[vdW-DF3-opt1] calcium indium fluoride CaInF₆ in Fm-3m, (001) face, d_slab = 8.6 Å: work function = 9.93 eV
[HSE06] (100) iridium monosilicide surface in P2₁/c, d_slab = 16.8 Å (remark: doubtful: it includes the strain energy of another functional's geometry): surface energy = 1.92 J/m²
[r2SCAN] ScGeTaO6 in P42nm, Ca substituting for Sc, 1 in 4: lattice constant a = 4.678 Å, lattice constant c = 9.188 Å, mean distance from the doped site to its 6 nearest neighbours = 2.236 Å, change in volume per atom = 1.859 %
[r2SCAN-L] strontium calcium gallium germanide Sr₂CaGa₂Ge₂ in Immm, (010) face, d_slab = 9.2 Å: density of states within about 0.2 eV of the Fermi level = 0.538 states/eV per atom
[LDA] magnesium cadmium zinc oxide MgCd₃Zn₄O₈ in Pm, Hg_Cd (site 3 of 3), on 1 of 6 sublattice sites (remark: doubtful: it includes the strain energy of another functional's geometry): substitution energy = 1.52 eV
[N12] B2 TiCo in Pm-3m: density of states within about 0.4 eV of the Fermi level = 1.241 states/eV per atom, spin polarisation near the Fermi level = 10.17 %, largest spin moment on one atom = 0.834 μB
[r2SCAN] CaAg8Zn4 in C2/m, neutral Zn vacancy, 26-atom cell: density of states within about 0.4 eV of the Fermi level = 0.311 states/eV per atom
[SOGGA] SrPtAl2 in R-3m, (10-10) surface, 9.9 Å film: work function = 3.07 eV